{"compound": "MoPd4", "space_group": "I4/m", "system": "neutral hydrogen at an interstitial site, supercell of 30 atoms, under palladium-rich conditions", "method": "r2SCAN", "E_f [eV]": 0.13}
{"compound": "KTe2Tl", "space_group": "I4/mcm", "system": "antimony incorporated on the tellurium sublattice, 1 out of 16", "method": "PET-OMat-S (machine-learned potential)", "substitutional energy [eV]": 1.39}
{"compound": "CuIn2S2Se2", "space_group": "C2", "system": "neutral selenium-on-copper antisite defect, supercell size: 35 atoms", "method": "HSE03", "electronic density of states near the Fermi level (within about 0.4 eV) [states/eV per atom]": 0.421}
{"compound": "O8ScSi2Ta", "space_group": "I-4", "system": "neutral native oxygen interstitial, supercell size: 24 atoms", "method": "SCAN+rVV10", "calculated max. energy gap near EF [eV]": 3.777, "calculated E_gap (HOMO-LUMO) [eV]": 3.777}
{"compound": "AgCd2GaS2Se2", "space_group": "Cm", "system": "tellurium incorporated on the selenium sublattice (next to 3 Cd and 1 Ga), 1 out of 8", "method": "r2SCAN", "cell parameter a [Å]": 15.24, "lattice parameter b [Å]": 4.086, "c-axis lattice parameter [Å]": 7.319, "doped-site bond distance d_avg, averaged over the 4 nearest neighbours [Å]": 2.751, "lattice volume change on a per-atom basis [%]": 1.619}
{"compound": "PdV", "space_group": "P4/nmm", "method": "PBEsol", "remark": "doubtful", "average electron speed at the Fermi level [10⁵ m/s]": 2.905}
{"compound": "Nb3Zn", "space_group": "Pm-3n", "system": "neutral C interstitial, 32-atom cell", "method": "r2SCAN", "electronic density of states near the Fermi level (within about 0.4 eV) [states/eV per atom]": 0.987}
{"compound": "HgMnSe2", "space_group": "R-3m", "system": "(11-20) surface plane, 10.0 Å thick film", "method": "r2SCAN", "E_surf [J/m^2]": 0.44}